Calculated properties

* magnesia, pair made of a N-on-O substitution and a Na-on-Mg substitution, charge -1, spin 1/2, about C4v symmetry, nucleus: Mg with 5 O at 2.05 to 2.11 Å and 1 N at 2.10 Å, 2.1 Å from the atom with the most spin: r2SCAN on HSE06 geometries (remark: the isotropic part lacks core polarization) A_iso(²⁵Mg) -11.2 MHz, b(²⁵Mg) = (A∥ − a)/2 -2.71 MHz